At the RPBE//r2SCAN+rVV10 level, the reaction Al(NMe2)3* → Al(NMe2)3(g) at the added Al atom (originally bonded to 5 F) on defective α-AlF3(01-12) surface with one AlF3 added as an ad-unit (1.92 nm² slab cell) (remark: not checked against measurements) shows an energy cost of releasing the etch product from the surface into the gas phase of 1.17 eV.
At the RPBE//r2SCAN+rVV10 level, the reaction ZrCl4* → Zr vacancy + ZrCl4(g) at a top Zr atom (originally bonded to 6 F) on (100) surface of β-ZrF4 (1.54 nm² slab cell) (remark: not checked against measurements; a state may be metastable) shows an energy cost of releasing the etch product from the surface into the gas phase of -1.08 eV.
At the r2SCAN+rVV10 level, the reaction Hf(hfac)3* + F* → Hf vacancy + HfF(hfac)3(g) at a top Hf atom (originally bonded to 5 F and 1 O) on amorphous HfO2 with 6.7×10¹⁴ F atoms/cm² (1.19 nm² slab cell) (remark: not checked against measurements; a state may be metastable; crowded by its periodic images; one patch of a glass that a learned potential made; the surface is metastable, as it has a lower form) shows an energy cost of releasing the etch product from the surface into the gas phase of 4.51 eV.
According to HSE06-D3(BJ)//r2SCAN+rVV10, the reaction Al(dmae)2* + F* → Al vacancy + AlF(dmae)2(g) (dmae = 2-dimethylaminoethoxide) at a top Al atom (originally bonded to 3 O and 3 F) on fluorinated α-Al2O3 (0001) surface with an F coverage of 15.3 nm⁻² (1.37 nm² slab cell) (remark: not checked against measurements; a state may be metastable) has an energy cost of releasing the etch product from the surface into the gas phase of 3.23 eV.
According to RPBE//r2SCAN+rVV10, the reaction Hf(acac)* + 3 F* → Hf vacancy + HfF3(acac)(g) at a top Hf atom (originally bonded to 6 F) on HfF4 (100) (1.52 nm² slab cell) (remark: not checked against measurements) has an energy cost of releasing the etch product from the surface into the gas phase of 0.94 eV.
According to rev-vdW-DF2//r2SCAN+rVV10, the reaction La(CH3)2* + Cl* → La vacancy + LaCl(CH3)2(g) at a top La atom (originally bonded to 8 Cl) on LaCl3 (10-10) (1.96 nm² slab cell) (remark: not checked against measurements) has an energy cost of releasing the etch product from the surface into the gas phase of 4.11 eV.
At the RPBE//r2SCAN+rVV10 level, the reaction ZrH* + 3 F* → Zr vacancy + ZrHF3(g) at a top Zr atom (originally bonded to already come out onto the surface, 6.4 Å from its site, and has 6 F) on fluorinated monoclinic ZrO2(-111) surface at a F coverage of 18.0 nm⁻² (reconstructed surface, 1.33 nm² cell) (remark: not checked against measurements; includes a rearrangement of the surface; the surface has many rebuilt forms, and lower ones may exist; the surface is metastable, as it has a lower form) shows an energy cost of releasing the etch product from the surface into the gas phase of -0.50 eV.
According to HSE06-D3(BJ)//r2SCAN+rVV10, the reaction In(CH3COO)3* + 3 H* (on O) → In vacancy holding 3 H + In(CH3COO)3(g) at a top In atom (originally bonded to 5 O) on clean bixbyite In2O3(111) (1.78 nm² slab cell) (remark: not checked against measurements; a state may be metastable) has an energy cost of releasing the etch product from the surface into the gas phase of 3.93 eV.
According to r2SCAN+rVV10, the reaction Zn(hfac)2* → Zn vacancy + Zn(hfac)2(g) at a top Zn atom (originally bonded to 4 F and 1 O) on fluorinated wurtzite ZnO(10-10), with 11.9 F per nm² (1.34 nm² cell) (remark: not checked against measurements; a structure isn't fully relaxed; the surface is metastable, as it has a lower form) has an energy cost of releasing the etch product from the surface into the gas phase of 2.43 eV.
According to r2SCAN+rVV10, the reaction Mg(PEt3)2* + 2 Cl* → Mg vacancy + MgCl2(PEt3)2(g) at a top Mg atom (originally bonded to 5 Cl) on MgCl2(10-14) (1.56 nm² cell) (remark: not checked against measurements; a state may be metastable) has an energy cost of releasing the etch product from the surface into the gas phase of 2.35 eV.
At the ωB97M-V//r2SCAN+rVV10 level, the reaction ZnCl2* → ZnCl2(g) at the added Zn atom (originally bonded to 5 F) on ZnF2 (110) with one ZnF2 unit added (1.65 nm² slab cell) (remark: not checked against measurements) shows an energy cost of releasing the etch product from the surface into the gas phase of 1.82 eV.
At the rev-vdW-DF2//r2SCAN+rVV10 level, the reaction Ti(acac)4* + 4 H* (on O) → Ti vacancy holding 4 H + Ti(acac)4(g) at a top Ti atom (originally bonded to 5 O) on unmodified anatase TiO2(101) (1.55 nm² slab cell) (remark: not checked against measurements; crowded by its periodic images) shows an energy cost of releasing the etch product from the surface into the gas phase of 2.72 eV.